Simulation summary

Formula & Symmetry & Theory & Volume [Å³/atom] \\
\hline
tetragonal Co₄InSn₂Sb & #139 & GAM & 17 \\
tetragonal Mn₄Fe₂Pd₂CoNi₃ & #107 & DFT (PBEsol) & 12 \\